DFT results

Crystal & Symmetry & Case & Functional & Remark & Result \\
\hline
BiSe$_{3}$Te & No. 1 & - & r²SCAN+rVV10 & - & volume 32 Å³/atom \\
Zr2BS & P63/mmc & - & r²SCAN+rVV10 & - & energy of formation -1.4 eV/atom \\
Ag$_{4}$Ga(121) surface & No. 87 & - & r2SCAN & on (121), O next to Ga, H to Ag & barrier to splitting adsorbed H2O in r2SCAN 1.32 eV; barrier to splitting gaseous H2O in r2SCAN 1.05 eV; energy of H2O's fragments side by side in r2SCAN 0.12 eV; transition-state energy for splitting H2O in r2SCAN 1.049 eV \\
TiSnO4 & P21212 & - & HSE06 & - & volume 11 Å³/atom \\
CaNb2O6 & Pnma & - & r2SCAN & - & electron self-trapping energy 0.27 eV; depth of the self-trapped electron's level 0.75 eV; self-trapping energy of an electron on a metal or metalloid 0.27 eV \\
K$_{2}$NpO$_{4}$ & No. 139 & - & r2SCAN & - & net moment 0.0 μB/atom \\
michenerite (BiPdTe) & - & (201) surface & r²SCAN+rVV10 & - & work function 4.6 eV \\
GaNdSb$_{2}$ & No. 122 & - & r²SCAN+rVV10 & - & bulk modulus 68 GPa \\